DFT results

Sc7NbB24O48 (P1) | r²SCAN | cell volume per atom: 11.3 Å^3/atom
CaRhAs₂ (Cmcm) | r²SCAN | cell volume per atom: 20.0 Å^3/atom